Calculated properties

Crystal & Space group & Method & Result \\
\hline
Sr2TiPt4Ge3 & P-4m2 & r²SCAN & resistivity times mean free path along worst axis 74.7 ×10⁻¹⁶ Ω m² \\
AgPtF6 & P-1 & r²SCAN & bulk modulus 35 GPa \\
Ca3Co2Te2O12 & P1 & r²SCAN+U & hole mass (at 12° from [111]) 4.0 m_e; hole mass (at 10° from [1−10]) 4.3 m_e; hole mass (at 17° from [11−1]) 8.1 m_e \\
Pt$_5$SrP$_2$ & Immm, orthorhombic & r²SCAN & unscreened plasma energy of free electrons 3.20 eV; least unscreened plasma energy over polarisations 2.86 eV; lowest plasmon 16.30 eV; sunlight absorbed by an opaque piece 47 %; daylight through a 10 nm film 33 %; width of hyperbolic range 0.00 eV \\
CaLa2CoO6 & P-1 & HSE & calculated band gap 3.03 eV \\
ZnCu$_2$GeTe$_2$S$_2$ & C2, monoclinic & r²SCAN + SOC & valence split off energy 0.23 eV; valence spin splitting 21 meV; conduction spin splitting 27 meV; conduction spin splitting coefficient α 1.2 eV Å \\
Pd$_5$Zr & C2/m, monoclinic & r²SCAN & bulk modulus 181 GPa \\
AgMg$_5$Y & Cmcm, orthorhombic & r²SCAN & colour CIELAB (L*) 88; colour CIELAB (a*) 0.00; colour CIELAB (b*) 3; colour CIELAB (C*) 3 \\